Computed values

Calculations on Cr$_{\mathrm{Nb}}$ in TaNbMo$_6$ (P4/mmm, no. 123) (1 of 4 replaced) with r2SCAN+rVV10 yield a substitutional energy of 1.0 eV.